Simulation summary

compound, case, theory, remark, result
H-covered diamond(001)-2×1, "neutral Al atom on C's site, 1.01 nm² cell", r2SCAN+rVV10, -, "Bader charge of the Al atom (in the top atomic layer, without that site's H) 2.17 e"
Q³ α-cristobalite SiO2(101) surface (4.9 SiOH nm⁻²), "band of the C-C stretch of CH bonded to two C and Ru (the lower in wavenumber of 2 such; one mode per cell) at the reacting site before the step O-Ru(C5H5)* + HCOOH → O-Ru(O2CH)* + CpH (earlier: RuCp2 binds at O-H and loses Cp as CpH), 1.6 nm² surface cell", r2SCAN+rVV10, not checked against measurements, IR intensity per cell with the field normal to the surface 5.6 km/mol